Computed values

Q: What does r2SCAN meta-GGA give for Si-site Be in B20 nickel monosilicide (1/16 substitution)?
A: The density of states within about 0.4 eV of the Fermi energy is 0.285 states/eV per atom.

Q: What does PET-OMat-S (machine-learned potential) give for Al-site Ge in HfTiPd4Al2 (space group P-6m2, hexagonal) (1/8 substitution)?
A: The substitution energy is 0.52 eV.

Q: What does r2SCAN+rVV10 give for NbW4S8Se2 (space group Cm, monoclinic)?
A: The lattice parameter a is 27.26 Å, the lattice parameter b is 3.239 Å, the length of lattice vector c is 6.491 Å, the theoretical density is 7.318 g cm⁻³, the average nearest-neighbor distance is 2.424 Å and the β (conventional cell) is 100.2 degrees.

Q: What does HSE06 hybrid DFT give for the (001) surface of Ni3Ge (space group Pmmn) (8.6 Å film)?
A: The density of states within about 0.2 eV of the Fermi energy is 0.468 states/eV per atom.

Task: estimate the rSCAN result for Hf substituting for Ti in TiIrSi (space group Pnma) (25% Hf).
Answer: density of states within about 0.4 eV of the Fermi energy 0.567 states/eV per atom

Q: What does r2SCAN meta-GGA give for TaMo7W (space group Imm2, orthorhombic)?
A: The theoretical density is 11.99 g cm⁻³, the average nearest-neighbor distance is 2.723 Å, the lattice parameter a is 3.170 Å, the lattice parameter b is 9.516 Å, the length of lattice vector c is 9.514 Å and the mean separation ⟨d⟩ between tungsten and its 8 closest neighbors is 2.745 Å.

Q: What does DFT (PBEsol) give for a neutral vacancy on the Y sublattice (next to 4 Ge and 8 Zn) in Y2Zn3Ge (space group Fmmm, orthorhombic) (simulation box of 36 atoms)?
A: The density of states within about 0.4 eV of the Fermi energy is 0.500 states/eV per atom.

Q: What does HSE12s give for a (11-20) slab of Ca2AgAuAs2 (space group P-6m2, hexagonal) (4.4 Å thick film) (remark: doubtful: this k-mesh is coarse for a metal)?
A: The electron affinity χ is 3.23 eV.

Q: What does r2SCAN meta-GGA give for a neutral vacancy on the Se sublattice (next to 6 Ca) in Ca4LaSe5 (space group I4/mmm, tetragonal) (simulation box of 30 atoms)?
A: The mean outward displacement of first-shell atoms from the defect site is -0.013 Å and the maximum change in position of a host atom is 0.034 Å.

Q: What does HSE03 give for the (100) surface of CrGeO4 (space group I41md) (9.3 Å film) (remark: doubtful)?
A: The electron affinity χ is 6.50 eV.

Task: estimate the r2SCAN meta-GGA result for a neutral vacancy on the Ta sublattice (6-fold site) in Ta2WCN2 (space group P1, triclinic) (simulation box of 36 atoms).
Answer: density of states within about 0.4 eV of the Fermi energy 0.192 states/eV per atom

Q: What does r2SCAN meta-GGA give for a (010) slab of AgTl2CrCl6 (space group C2/m, monoclinic) (13.8 Å thick film) (remark: doubtful: it includes the strain energy of another functional's geometry)?
A: The E_surf is 0.24 J/m^2.

Q: What does DFT (PBEsol) give for a (110) thin film of Mg3Zn2In (around 9 Å in thickness, indices relative to the ordered structure's axes, outermost Mg exchanged for Li)?
A: The vacuum work function is 3.67 eV.

Task: estimate the r2SCAN meta-GGA result for MgHfCu4 (space group F-43m, cubic).
Answer: density of states within about 0.4 eV of the Fermi energy 0.379 states/eV per atom

Task: estimate the r2SCAN meta-GGA result for Sr4Ca4SiGe3 (space group I4mm, tetragonal).
Answer: volume 31.6 A^3/atom

Task: estimate the r2SCAN meta-GGA result for Li substituting for Mg (next to 6 Mg and 8 Zn) in Mg5PtZn4 (space group P4/mmm) (1 in 20) (remark: doubtful: the k-mesh, or the interpolation on it, may be too coarse).
Answer: lattice parameter a 3.259 Å and length of lattice vector c 15.82 Å